Calculated properties

r2SCAN+rVV10 run on non-crystalline HfO2 with 6.7 surface OH groups per square nanometer, reaction O-H* + HfCp(NMe2)3 → O-Hf(C5H5)(NMe2)2* + HNMe2 (HfCp(NMe2)3 = (cyclopentadienyl)tris(dimethylamido)hafnium) at a full inhibitor layer of butylamine (bound by BuNH2 + OH* → C4H10N* + H2O; 4.2 per nm²), less one molecule per cell,, supercell area of 1.19 nm² (remark: a surface atom is drawn up, over an unknown barrier; one patch of a glass that a learned potential made) finished: reacting H-N distance at the transition state = 1.54 Å, reacting Hf-O distance at the transition state = 2.24 Å, reacting O-H distance at the transition state = 1.09 Å, reacting Hf-N distance at the transition state = 2.24 Å
r2SCAN+rVV10 run on amorphous Si3N4 with 4.3 NH2 and 4.3 NH per nm², reaction N-H* + Hf(NMe2)4 → N-Hf(NMe2)3* + HNMe2 (Hf(NMe2)4 = tetrakis(dimethylamido)hafnium) at a full inhibitor layer of acetylacetone (enol) (bound by Hacac + NH2* → C5H7O2* + NH3; 3.4 per nm²), less one molecule per cell,, 1.16 nm² cell (remark: one patch of a glass that a learned potential made; the slab has a lower form) finished: reacting H-N distance at the transition state (shortest of 4) = 1.06 Å, reacting H-N distance at the transition state (longest of 4) = 1.66 Å, reacting Hf-N distance at the transition state (shorter of two) = 2.22 Å, reacting Hf-N distance at the transition state (longer of two) = 2.62 Å
r2SCAN+rVV10 run on non-crystalline SiO2 with 4.1 surface OH groups per square nanometer, reaction O-H* + HfCp(NMe2)3 → O-Hf(C5H5)(NMe2)2* + HNMe2 (HfCp(NMe2)3 = (cyclopentadienyl)tris(dimethylamido)hafnium) at a full inhibitor layer of pivalic acid (bound by tBuCOOH + OH* → C5H9O2* + H2O; 2.8 per nm²), supercell area of 1.45 nm² (remark: a spectator ligand has slipped on or left its metal; one patch of a glass that a learned potential made; the slab has a lower form) finished: reacting H-N distance at the transition state = 1.03 Å, reacting Hf-O distance at the transition state = 3.08 Å, reacting O-H distance at the transition state = 1.95 Å, reacting Hf-N distance at the transition state = 2.31 Å